DFT results

Crystal; Symmetry; Case; Functional; Remark; Result
In-Ga-O in the amorphous phase (In:Ga at. ratio 1:2); -; O atom (neighbours Ga at 1.97 Å (which has 5 O), In at 2.15 Å (5 O), Ga at 2.15 Å (6 O), In at 2.28 Å (6 O)), sample 1, generated by quenching, no defect introduced; r2SCAN ΔSCF; "not checked against measurements; a learned potential made the glass"; core-electron binding energy shift ΔCEBE of O 1s from the O mean in the defect-free film -0.06 eV
amorphous In-Zn oxide (In:Zn = 1:3); -; "O atom (neighbours Zn at 1.95 Å (which has 3 O), Zn at 1.98 Å (4 O), Zn at 2.10 Å (3 O), In at 2.22 Å (6 O), Zn at 2.41 Å (4 O); 2.23 Å from the defect) at an O vacancy holding one H (charge -1; as H on metal; the missing O was bonded to 4 Zn; nearest metals Zn at 1.3 Å, Zn at 1.7 Å, Zn at 1.7 Å, Zn at 2.8 Å and In at 3.3 Å)"; HSE06 ΔSCF on r2SCAN geometries; "not checked against measurements; a learned potential made the glass; it may ionize in a larger cell; metals trap two of the electrons, and in HSE06 such forms are almost never as stable as charge +1; includes a lasting rearrangement of the glass; without the cell's charged background, about 0.2 eV higher per unit of positive charge"; core-electron binding energy shift ΔCEBE of O 1s from the O mean in the defect-free film -0.61 eV
InGaZnO4 in a low-density amorphous state at 5.53 g/cm³; -; "O atom (neighbours Zn at 1.95 Å (which has 4 O), Zn at 2.11 Å (4 O), In at 2.11 Å (6 O), In at 2.13 Å (5 O); 2.34 Å from the defect) at interstitial H (charge -1; as H on metal; nearest metals Zn at 1.6 Å, Zn at 1.7 Å, Zn at 2.9 Å, Zn at 3.1 Å and In at 3.3 Å)"; HSE06 ΔSCF on r2SCAN geometries; "not checked against measurements; a learned potential made the glass; usually not the lowest form at this charge; without the cell's charged background, about 0.2 eV higher per unit of positive charge"; core-electron binding energy shift ΔCEBE of O 1s from the O mean in the defect-free film -0.30 eV
SiO2/Si(001) stack (structure 2); -; "O atom (bonded to 2 Si at 1.62 Å with an angle of 132°; 3.2 Å from the defect's centre; 4.8 Å into the amorphous SiO2 from the interface) at interstitial H (charge -1; 3.8 Å into the amorphous SiO2 from the interface) in a stack"; r2SCAN ΔSCF on HSE06 geometries; "atoms' shifts narrowly missed their lab check; one small model of the interface"; oxygen 1s binding energy minus its average over the interior of the amorphous SiO2 lacking the defect -0.56 eV
amorphous HfO2 between TiN(001) electrodes with 5.2 more O per nm²; -; "O atom (bonded to 4 Hf at 2.03 to 2.54 Å; 0.2 Å from the defect's centre; 4.2 Å into the amorphous HfO2 from the electrode's outer plane) at an O vacancy (4.2 Å into the amorphous HfO2 from the electrode's outer plane) in a stack"; LAK ΔSCF on r2SCAN geometries; "atoms' shifts narrowly missed their lab check; one small model of the interface; the stack has a lower, rebuilt form; includes a wider rearrangement of the stack; atoms move off their sites; the defect has rebonded away from its first site"; O 1s CLS vs. the same atom with the defect absent 0.25 eV
hydroxylated hexagonal La2O3(0001), with 10.0 OH per nm²; -; "surface O atom (bonded to H and 2 La, and to Hf of the adsorbate; donating an H bond to O; 0.1 Å above the adsorbate-free surface's top heavy atom; one of 2 alike) beside the adsorbed product of the step O-H* + HfCl4 → O-HfCl3* + HCl, coverage 0.83 per nm²"; PBEsol ΔSCF on r2SCAN+rVV10 geometries; "its lab check passed, but had no case like this; one of several forms of this termination; the surface is metastable, as it has a lower form; the substrate's O line converged slowly; the product may have lower forms; a little less sure, as it converged slowly"; ΔBE(O 1s) vs. the substrate peak 2.40 eV
(OH + H)/Si0.5Ge0.5(100) (Si–OH and Ge–H on each dimer, alternate sides of the row); -; "O atom (in Cl2HMoO2; bonded to Mo; accepting an H bond from O) of reacted MoO2Cl2 (split into Cl2MoO (on Ge and H) and O (on Ge and Si)), θ = 0.82 nm⁻²"; HSE06 ΔSCF on r2SCAN+rVV10 geometries; "not checked against measurements; one random arrangement of the alloy; other products may be lower; less sure, as electrons probably drifted into a level that the hole pulls down"; O 1s binding energy minus that of O bonded to Mo in gaseous MoO2Cl2 -2.86 eV
amorphous SiO2 bearing 4.1 silicon-bound CH3 groups per square nanometer; -; "O atom (in C3H6O; bonded to C, and to Si of the surface) of reacted acetone (turned into C4H9O (with CH3 from the slab, on Si)), θ = 0.69 nm⁻²"; HSE06 ΔSCF on r2SCAN+rVV10 geometries; "not checked against measurements; one small patch, and a learned potential made the glass; other products may be lower"; core-level O 1s binding-energy shift (relative to O bonded to C in gaseous acetone) -0.82 eV
baddeleyite-type HfO2; -; aluminum–fluorine complex (Al_Hf–F_i), charge -2, on the O site with 3 Hf at 2.04 to 2.14 Å, atom: O with 1 Al at 1.83 Å, 2 Hf at 2.06 to 2.07 Å and 1 F at 2.37 Å, 1.8 Å from the defect; PBEsol ΔSCF on r2SCAN geometries; such values missed their lab check; "ΔEB(O 1s) relative to the same site in the perfect lattice -0.41 eV; ΔEB(O 1s) relative to the perfect-crystal O site average -0.65 eV"
Ga-Zn-O in the amorphous phase (Ga:Zn at. ratio 1:1); -; O atom (neighbours Ga at 1.83 Å (which has 4 O), Ga at 1.92 Å (5 O), Zn at 1.93 Å (5 O)), sample 1, generated by quenching, no defect introduced; r2SCAN ΔSCF; "not checked against measurements; a learned potential made the glass"; core-electron binding energy shift ΔCEBE of O 1s from the O mean in the defect-free film -0.26 eV
amorphous In-Ga-Zn oxide (In:Ga:Zn = 1:4:1); -; O atom (of those within 4 Å) whose 1s level changes most at an O vacancy (charge 0); r2SCAN ΔSCF; "not checked against measurements; a learned potential made the glass; some sites include a lasting rearrangement of the glass"; "ΔEB(O 1s) relative to the O average in the defect-free film (mean of 8 sites) -0.21 eV; lowest of 8 site-resolved oxygen 1s binding-energy shifts, with the oxygen mean in the defect-free film taken as zero -1.14 eV; highest of 8 site-resolved oxygen 1s binding-energy shifts, with the oxygen mean in the defect-free film taken as zero 0.28 eV; O 1s ΔBE spread (1σ over 8 sites) 0.45 eV"
clean Cu(111); -; "O atom (in MoO2; bonded to Mo, and to Cu of the surface) of the adsorbed product of the step MoO2Cl* → MoO2* + Cl* (earlier: MoO2Cl2 dissociates at its bond to Cl), θ = 1.14 nm⁻²"; r2SCAN ΔSCF on r2SCAN+rVV10 geometries; "not checked against measurements; the product may have lower forms"; "ΔEB(O 1s) relative to Mo-bonded O in MoO2Cl2 gas with the surface's pre-adsorption work function added -4.09 eV; initial-state component of the O 1s binding energy shift with respect to O bound to Mo in gaseous MoO2Cl2, vacuum-referenced by adding the adsorbate-free surface's work function -1.12 eV; final-state component ΔE_final of the O 1s shift from O bonded to Mo in MoO2Cl2 gas, after addition of the work function of the surface without adsorbate -2.97 eV"
amorphous SiO2 between W(110) electrodes with 1.8 more O per nm²; -; "O atom (bonded to 1 Si at 1.61 Å and 1 W at 1.95 Å with an angle of 135°; 2.2 Å into the amorphous SiO2 from the electrode's outer plane) in a stack"; PBEsol ΔSCF on r2SCAN geometries; "atoms' shifts narrowly missed their lab check; one small model of the interface; the stack has a lower, rebuilt form; the shift's zero is unsure by a few tenths of an eV"; "ΔEB(O 1s) relative to the a-SiO2 average taken 3–5.5 Å from the metal electrode -1.56 eV; initial-state O 1s binding-energy shift, referenced to the average in the a-SiO2 at 3–5.5 Å from the metal -0.06 eV; O 1s binding-energy shift due to final-state effects (reference: average line in amorphous SiO2, 3 to 5.5 Å from the metal) -1.50 eV"
bare Rh(111); -; "O atom (in C4MoO4; bonded to C and Mo) of reacted Mo(CO)6 (split into C4MoO4 (on Rh) and 2 × CO (on Rh)), coverage 1.01 per nm²"; RPBE ΔSCF on r2SCAN+rVV10 geometries; "not checked against measurements; other products may be lower"; core-level shift (CLS) of O 1s, after addition of the surface's pre-adsorption work function, with respect to O bound to C in the free hexacarbonylmolybdenum(0) molecule -3.75 eV
amorphous Al2O3 with an amorphous HfO2 overlayer; -; "O atom (bonded to 1 Al at 1.82 Å and 2 Hf at 2.07 to 2.17 Å; 1.6 Å from the defect's centre; 1.3 Å into the amorphous HfO2 from the interface) at an O vacancy (charge +1; spin moment 1 μB; 1.7 Å into the amorphous HfO2 from the interface) in a stack"; r2SCAN ΔSCF on HSE06 geometries; "atoms' shifts narrowly missed their lab check; one small model of the interface; the mean of any spin-split line; includes a wider rearrangement of the stack; the carrier is trapped on other atoms nearby"; O 1s CLS vs. the same atom with the defect absent -0.23 eV
beta-Ga2O3; C2/m; Si on Ga's site, charge +1, on the Ga site with 4 O at 1.84 to 1.87 Å, atom: O with 1 Si at 1.65 Å and 2 Ga at 1.89 to 2.07 Å, 1.7 Å from the defect; r2SCAN ΔSCF; such values missed their lab check; "ΔEB(O 1s) relative to the same site in the perfect lattice 1.15 eV; ΔEB(O 1s) relative to the perfect-crystal O site average 1.27 eV; initial-state O 1s binding-energy shift with respect to the corresponding site in the pristine crystal 0.87 eV; final-state contribution to the O 1s core-level shift relative to the same site in the perfect crystal 0.28 eV"
amorphous InGaZn4O7 with an amorphous Al2O3 overlayer; -; "O atom (bonded to 2 Al at 1.79 to 1.83 Å and 1 Zn at 2.11 Å; 4.1 Å from the defect's centre; 0.6 Å into the amorphous Al2O3 from the interface) at an O vacancy with 2 N in place of 2 O beside it (charge +2; 1.2 Å into the amorphous Al2O3 from the interface) in a stack"; HSE06 ΔSCF; "atoms' shifts narrowly missed their lab check; one small model of the interface; includes a wider rearrangement of the stack"; O 1s CLS vs. the same atom with the defect absent 1.67 eV
amorphous indium gallium zinc oxide with an atomic ratio of In:Ga:Zn = 1:1:2; -; O atom (neighbours Zn at 1.88 Å (which has 4 O), In at 2.13 Å (5 O), In at 2.26 Å (6 O), In at 2.48 Å (6 O)), sample 2, generated by quenching, no defect introduced; HSE06 ΔSCF on r2SCAN geometries; "not checked against measurements; a learned potential made the glass"; core-electron binding energy shift ΔCEBE of O 1s from the O mean in the defect-free film -0.46 eV
NiAl(110) (clean surface); -; "O atom (in CO; bonded to C) of reacted COS (split into CO (on Ni) and S (on Al and Ni)), θ = 1.08 nm⁻²"; PBEsol ΔSCF on r2SCAN+rVV10 geometries; "not checked against measurements; other products may be lower"; ΔEB(O 1s) relative to C-bonded O in COS gas with the surface's pre-adsorption work function added -3.17 eV
monoclinic ZrO2; P2_1/c; chlorine–hydrogen complex (Cl_O–H_i), charge +2, on the O site with 3 Zr at 2.05 to 2.16 Å, atom: O with 1 H at 0.98 Å, 3 Zr at 2.25 to 2.28 Å, 2 O at 2.57 to 2.72 Å and 1 Cl at 2.64 Å, 1.0 Å from the defect; HSE06 ΔSCF on r2SCAN geometries; such values missed their lab check; "ΔEB(O 1s) relative to the same site in the perfect lattice 2.41 eV; ΔEB(O 1s) relative to the perfect-crystal O site average 2.16 eV"
GaN(10-10) fully covered with Ga-NH2 and N-H groups (one NH2 per top Ga, one H per top N); -; "O atom (in ClMoO2; bonded to Mo) of the adsorbed product of the step N-H* + MoO2Cl2 → N-MoO2Cl* + HCl, θ = 1.01 nm⁻²"; r2SCAN ΔSCF on r2SCAN+rVV10 geometries; "not checked against measurements; the product may have lower forms; less sure, as electrons probably drifted into a level that the hole pulls down"; "O 1s binding energy minus that of O bonded to Mo in gaseous MoO2Cl2 -3.63 eV; final-state term of ΔBE(O 1s) vs. gas-phase MoO2Cl2 (reference O bonded to Mo) -1.48 eV"
alpha-Al2O3; R-3c; interstitial W, charge 0, atom: O with 4 Al at 1.85 to 2.21 Å and 1 W at 2.20 Å, 2.2 Å from the defect; HSE06 ΔSCF on r2SCAN geometries; such values missed their lab check; O 1s core-level shift (CLS) referenced to the ideal bulk crystal -0.33 eV
amorphous In-Ga-Zn oxide (In:Ga:Zn = 4:2:3); -; "O atom (neighbours Ga at 1.94 Å (which has 5 O), Zn at 1.96 Å (4 O), In at 2.21 Å (6 O), In at 2.25 Å (5 O); 2.45 Å from the defect) at an O vacancy (charge 0; the missing O was bonded to 3 In and 1 Zn; nearest metals In at 1.9 Å, In at 2.2 Å, Zn at 2.3 Å, In at 2.3 Å and Zn at 3.2 Å)"; r2SCAN ΔSCF; "not checked against measurements; a learned potential made the glass; it may ionize in a larger cell"; core-electron binding energy shift ΔCEBE of O 1s from the O mean in the defect-free film -0.17 eV
amorphous indium gallium zinc oxide with an atomic ratio of In:Ga:Zn = 1:1:4; -; O atom (neighbours Zn at 1.96 Å (which has 4 O), In at 2.07 Å (5 O), In at 2.08 Å (5 O)), sample 4, generated by quenching, no defect introduced; r2SCAN ΔSCF; "not checked against measurements; a learned potential made the glass"; core-electron binding energy shift ΔCEBE of O 1s from the O mean in the defect-free film -0.28 eV